DFT results

r2SCAN run on tetragonal Y4ZnGe3 [P4/mmm, #123] finished: mean atomic volume = 23 A^3/atom
SCAN+rVV10 run on tetragonal SrNbNO2 [P4mm, #99] finished: mean atomic volume = 14 A^3/atom